Computed values

trigonal Cd2Mg2SeTe3 (#156) | r²SCAN | directional harmonic mean hole mass ⟨1/mh*⟩⁻¹ 0.365 m_0
rhombohedral LiYTe2 (#160) | rVV10 | directional harmonic mean hole mass ⟨1/mh*⟩⁻¹ 1.012 m_0 | G_Hill 3.59 GPa | VRH-averaged elastic modulus E 10.22 GPa | c11 30.34 GPa | c12 19.92 GPa